Compound & Case & Functional & Remark & Log10 of the uptake rate on bare Si over that on Si2N2O (400 °C) \\
\hline
bare Si(100), with buckled dimers (p(2×2)) versus amorphous Si2N2O with 1.7 NH2, 3.4 OH and 3.4 NH per nm² & initial uptake of BCl3 with no inhibitor, at 10 Pa precursor & transition-state theory on rev-vdW-DF2//r²SCAN+rVV10 (no better than guessing on published processes) & this method missed its lab check on sticking probabilities; first steps on ideal surfaces, not a film's selectivity; one patch of a glass that a learned potential made; the slab has a lower form; this approach missed its lab check on selectivity; uptake on bare Si may be too high & -0.8 \\